1. Ge2 S1 Se1 (space group Cm, #8): LDA volume 21.1 Å³ per atom
2. Au1 Cu1 Zr2 (space group Pmm2, #25): r2SCAN volume 18.6 Å³ per atom
3. Br1 Cl2 Cs2 Cu2 I1 (space group Amm2, #38), +1.5% strain applied along the [001] axis: r2SCAN volume 32.2 Å³ per atom
4. Co1 Ni1 Zn1 Zr1 (space group F-43m, #216): MS-B86bl volume 13.7 Å³ per atom
5. Ga1 Ge3 In2 La3 Y3 (space group C2, #5): MACE-MPA-0 (machine-learned potential) volume 27.0 Å³ per atom
6. Cs1 I4 In2 Tl1 (space group P2/m, #10), +0.5% strain applied along the [010] axis: SevenNet-l3i5 (machine-learned potential) volume 47.9 Å³ per atom
7. vanadium dioxyfluoride (space group Imma, #74): vdW-DF-C09 volume 12.5 Å³ per atom
8. Cd2 O4 Ti1 (space group C2/m, #12): PBEsol volume 11.9 Å³ per atom